Calculated properties

Compound; System; Method; Result
gaseous Ti(NMe2)3⁺; singlet, cation of: tris(dimethylamido)titanium; ωB97X-D3(BJ); "distance from central Ti to ligand N 1.834 Å; bond angle ∠(N–Ti–N) 113 °"
first intermediate in the aqueous cleavage of the Ti-N bond of Ti(OH)3-NH2 (a cluster model of the oxidised surface of a nitride of Ti) by H3PO4; "3 further explicit waters, etchant at 1 mol/L, a path on which the metal first binds the new group; at this point: with the bond whole and a new group other than water on the metal"; B3LYP-D4/C-PCM; interatomic distance r(Ti-N) for the bond to the departing group 2.196 Å
gaseous Ti(NHMe)4; -; PBE0-D3(BJ); "Ti-N bond length (central atom to ligand) 1.896 Å; IAO partial charge of the central Ti atom 1.37 e; net atomic charge of the central titanium atom by Bader partitioning 2.15 e"
gaseous Ti(NMe2); -; PBE0-D3(BJ); "Ti-N bond length (central atom to ligand) 1.914 Å; IAO partial charge of the central Ti atom 0.41 e; net atomic charge of the central titanium atom by Bader partitioning 0.62 e"